Calculated properties

* Mg3H4Se5 [P-3m1, No. 164], neutral Cu interstitial defect, 36-atom supercell, referenced to the pure elements: PBE+D3 (remark: doubtful: it includes the strain energy of another functional's geometry) formation energy E_f 2.18 eV
* NaKCl2 [R-3m, No. 166], neutral K vacancy, 28-atom supercell, referenced to the pure elements: SevenNet-l3i5 (machine-learned potential) formation energy E_f 3.81 eV
* YB2C2 [P4/mbm], neutral C vacancy, 40-atom cell, from the pure elements: DFT (r2SCAN) formation energy E_f 3.58 eV
* Bi4Te2Se [R-3m, No. 166], neutral Se vacancy, 28-atom supercell, referenced to the pure elements: PET-OMat-S+D3(BJ) (machine-learned potential) formation energy E_f 1.93 eV
* TaMnAl10 [P312, No. 149], neutral Al vacancy (site 4 of 5), 36-atom supercell, referenced to the pure elements: DFT-PBE (remark: doubtful: it includes the strain energy of another functional's geometry) formation energy E_f 1.25 eV
* AuInO2 [R-3m, No. 166], neutral Au antisite on the In site, 28-atom supercell, referenced to the pure elements: AM05 (remark: doubtful: it includes the strain energy of another functional's geometry) formation energy E_f 4.96 eV
* Ga7Te10 [R32, No. 155], neutral Te vacancy (site 2 of 5), Te-rich case, periodic cell with 34 atoms: DFT-PBEsol formation energy E_f 0.99 eV
* indium arsenide [P3m1, No. 156], neutral As antisite on the In site, As-rich case, periodic cell with 36 atoms: DFT (LDA) (remark: doubtful: it includes the strain energy of another functional's geometry) formation energy E_f 1.20 eV